According to hybrid DFT (HSE06), Sn29Zn5Ba4K2 (space group R3m) has a computed minimum vertical gap between the valence and conduction bands of 0.09 eV.
According to DFT (r2SCAN), Sn3Mn8Ca4K4Sb5 (space group P4mm) has a net spin moment of 0.00 μB/atom.
At the DFT (r2SCAN) level, ZnGe2F6 (space group P-3) shows an E_f of -2.32 eV per atom.
According to DFT (r2SCAN), La2Sc2O (space group P4/mmm) has an incompressibility of 61 GPa.
At the DFT (r2SCAN) level, Ta2AgNaO6 (space group R3) shows a crystal density of 8.15 g/cm^3, an E_hull (compound itself excluded from the hull) of 5 meV atom⁻¹ and an atomisation energy per atom of 6.25 eV per atom.
At the DFT (r2SCAN) level, ZnMgO2 (space group R-3m) (temperature: 300) shows a r2SCAN BTE lattice thermal conductivity along c at room temperature of 9.97 W m⁻¹ K⁻¹.
At the DFT (r2SCAN) level, Li3Cu12Si4 (space group I-43d) shows a volume per atom of 11.7 A^3/atom.
According to DFT (PBEsol), the (001) face of Pt5Si3 (space group Amm2) has a γ_surf of 1.64 J m⁻².
According to r²SCAN+rVV10, the (100) face of CoAsTe (space group P213) (spin polarization neglected) has an ionisation energy of 4.93 eV.
At the DFT (r2SCAN) level, vanadium sesquioxide (space group Pbcn) shows a crystal density of 5.15 g/cm^3, an E_hull (compound itself excluded from the hull) of 48 meV atom⁻¹, an atomisation energy per atom of 6.18 eV per atom and a D(E_F) of 0.31 per eV per atom. In experiments on V2O3 (R-3c), the density is 4.87 g/cm³ (293 K) and the cohesive energy is 6.21 eV per atom (heats of formation).
At the G0W0@r²SCAN, with spin-orbit coupling where it matters, at 300 K level, Ra2HfO4 (space group I4/mmm) shows a p-type DOS effective mass m_d* at the G₀W₀ level of 3.78 m₀.
According to r²SCANh, V2Ti5O13 (space group P-1) has a max. atomic moment of 1.46 μB, a μ_0M of 0.00 T and a ferromagnetic stabilization energy relative to the lowest competing magnetic order of -27 meV per magnetic atom.
According to DFT (r2SCAN), Na7Cr4O8 (space group P-3m1) has a net spin moment of 0.00 μB/atom.
At the DFT (r2SCAN) level, KCo2Te2 (space group Cmmm) shows a crystal density of 5.41 g/cm^3, an E_hull (compound itself excluded from the hull) of 86 meV atom⁻¹ and an atomisation energy per atom of 3.34 eV per atom.
According to r²SCAN's bands fitted to HSE06's (with spin-orbit coupling), HfCuTlS3 (space group Pnma) has a SOC-included HSE06 gap of the input bands of 1.69 eV.
At the r²SCAN with independent particles and HSE06's gap, where absorption reaches 1 per μm level, Be2GeSiN4 (space group I-4) (remark: by direct transitions alone, 1.12 eV above the indirect gap) shows an absorption onset (α = 1 μm⁻¹) of 5.84 eV.
At the r²SCAN, of the electrons alone, at long wavelengths level, aluminum orthoborate (space group Cc) shows a Δn of 0.022 and a refractive index of 1.625.
At the r²SCAN+U level, Al8Fe3Mg9Si12O48 (space group C2) shows a crystal density of 3.76 g/cm^3 and an E_hull (compound itself excluded from the hull) of 16 meV atom⁻¹.
According to DFT (r2SCAN), indium(III) bromide (space group R-3m) has an E_f of -1.01 eV per atom. When InBr3 (C2/m) is measured, the formation enthalpy is -428.9 kJ/mol (298 K).
At the DFT (r2SCAN) level, the (0001) surface of Y2ZrNb2B10 (space group P6mm) shows a γ_surf of 2.74 J m⁻².
At the r²SCAN, harmonic level, ZnBeIr4Ti2 (space group R-3m) (element: Zn) shows a r2SCAN frequency of the lowest optical mode at Γ (negative values denote imaginary frequencies) of 108 cm⁻¹, a r2SCAN wavenumber of the highest optical mode at Γ excluding the non-analytical term of 376 cm⁻¹, a r2SCAN frequency of the softest cell-doubling mode (imaginary shown as negative) of 65 cm⁻¹, a frequency of the most unstable phonon mode from r2SCAN (negative, or 0 if all modes are stable) of 0 cm⁻¹, a maximum phonon frequency (r2SCAN) of 422 cm⁻¹ and a phonon DOS centroid (r2SCAN) of 207 cm⁻¹.
According to a learned potential, Reuss's bound at 300 K, on a structure that the potential relaxed and DFT didn't, PtYSbO6 (space group P312) has a Reuss bulk modulus at room temperature from a machine-learning interatomic potential of 160.4 GPa.
According to r²SCAN+rVV10, Ca4SnTe5 (space group C2/m) has a computed band gap E_g of 1.86 eV.
According to hybrid DFT (HSE06), SnHgRa2 (space group Fm-3m) has a computed minimum vertical gap between the valence and conduction bands of 0.80 eV.
According to DFT (r2SCAN), Al6Zn8Cu3Y2 (space group R-3m) has an E_f of -0.33 eV per atom.
According to DFT (r2SCAN), Ti3B4N (space group R-3m) (spin-orbit: if heavy) has a r2SCAN electron-phonon resistivity at room temperature in the lowest-resistivity direction, including any SOC correction of 17.80 μΩ·cm, a r2SCAN electrical resistivity anisotropy ratio (max/min, including any SOC correction) of 1.37, a r2SCAN Ziman electron-phonon resistivity at 77 K, SOC-corrected where applicable of 1.06 μΩ·cm, a temperature coefficient of resistivity (TCR) due to electron-phonon scattering at room temperature of 0.483 % per K, an electron transport relaxation time τ_tr at room temperature (Drude model, r2SCAN, incl. any SOC correction) of 10.1 fs and a r2SCAN plasma energy including any spin-orbit correction of 4.73 eV.
According to linear response in r²SCAN, NbZr2Se (space group P4/nmm) (spin-orbit: if heavy) has a total EPC strength of 0.77.
At the DFT (r2SCAN) level, AlCdGe3Si3AsS (space group R3m) shows a net spin moment of 0.00 μB/atom.
At the r²SCAN+rVV10 level, silver metasilicate (space group Pca21) shows an incompressibility of 86 GPa.
At the DFT (r2SCAN) level, the (111) face of Mo3Ta (space group P4/mmm) shows a γ_surf of 3.34 J m⁻².
According to r²SCAN+rVV10, SnLa3O2 (space group I4/mmm) has a median-to-maximum ratio of the plasma frequencies along the three principal axes of 1, a planar-surface α_s of 58 %, a luminous transmittance in daylight (10 nm film) of 32 %, a −ε′/ε″ (1064 nm) of 0.00, a reflectance R at λ = 1064 nm of 33 % and a 1064 nm reflectivity contrast between light polarizations of 5 points.
According to DFT (PBEsol), PtTe (space group R-3m) has a ρ(300 K) for 8 nm × 8 nm wire of 21.9 μΩ·cm.